| formula | space group | case | functional | result | measured |
|---|---|---|---|---|---|
| RuN | No. 189 | - | PBEsol | density 9.132 g/cm³; mean distance to the nearest neighbour 1.971 Å; lattice constant a 5.192 Å; lattice constant c 2.689 Å; mean distance from the Ru site to its first shell of neighbours 2.085 Å | - |
| SSeI4 | No. 65 | at 1 GPa | rev-vdW-DF2 | computed smallest direct gap 0.732 eV | - |
| WTiO4 | No. 31 | biaxially strained by -2% in the (001) plane | MS2 | computed band gap 0.0 eV | - |
| YSc3Al2N6 | Cm | - | PBE | energy of formation -1.5 eV/atom | - |
| Sc3CoBC3 | Cm | -0.75% uniaxial strain along [100] | LDA | density of states within about 0.2 eV of the Fermi level 0.484 states/eV per atom; energy relative to the unstrained cell 0.670 meV/atom; uniaxial stress, positive in tension -2.139 GPa | - |
| Ce2Pt2CdPb | No. 8 | biaxially strained by +1.5% in the (001) plane | MACE-MPA-0 (machine-learned potential) | volume 25 Å³/atom | - |
| NaLiV2O4 | No. 164 | - | PBE | bulk modulus 161 GPa | - |
| TaW | R-3m | - | MS2 | density of states within about 0.2 eV of the Fermi level 0.886 states/eV per atom; mean Fermi velocity 5.828 10⁵ m/s; energy relative to the Cmmm structure 414.1 meV/atom | - |
| YBiCr2O6 | No. 146 | (0001) in-plane biaxial strain of +3.6%, no out-of-plane cell relaxation | BLYP | net moment 0.6 μB/atom | - |
| B1 LaN | - | - | PBE | longitudinal speed of sound in a polycrystal 5.574 km/s; transverse speed of sound in a polycrystal 3.137 km/s; elastic Debye temperature 391.6 K | Debye temperature 300 K (B1, calorimetric, computed per mole of metal atoms only, low-temperature specific heat) |
| Pb2SeTe | No. 115 | - | PET-OMAD-S (machine-learned potential) | volume 42 Å³/atom | - |
| VWSe4 | - | sheet | PBE | density of states within about 0.2 eV of the Fermi level 0.597 states/eV per atom | - |